* 2H-WTe2 (space group P63/mmc): G0W0 from r2SCAN, with spin-orbit coupling where it matters, averaged at 300 K, over all directions average electron effective mass (G0W0) 0.48 m_0
* TlBa₂NbO₆ (space group No. 148): G0W0 from r2SCAN, with spin-orbit coupling where it matters, averaged at 300 K, over all directions average electron effective mass (G0W0) 0.35 m_0
* wolframite-type GaTaO4 (space group P2/c): G0W0 from r2SCAN, with spin-orbit coupling where it matters, averaged at 300 K, over all directions average electron effective mass (G0W0) 0.97 m_0
* Nb₂Se₉ (space group No. 2): G0W0 from r2SCAN, with spin-orbit coupling where it matters, averaged at 300 K, over all directions average electron effective mass (G0W0) 1.31 m_0
* ZnPdO₃ (space group No. 161), start: r²SCAN, carriers: electrons: G0W0 from r2SCAN, with spin-orbit coupling where it matters, averaged at 300 K, over all directions average electron effective mass (G0W0) 1.19 m_0
* TlBa₂TaO₆ (space group No. 225): G0W0 from r2SCAN, with spin-orbit coupling where it matters, averaged at 300 K, over all directions average electron effective mass (G0W0) 0.34 m_0
* NaNbS2 (space group P63/mmc): G0W0 from r2SCAN, with spin-orbit coupling where it matters, averaged at 300 K, over all directions average electron effective mass (G0W0) 0.67 m_0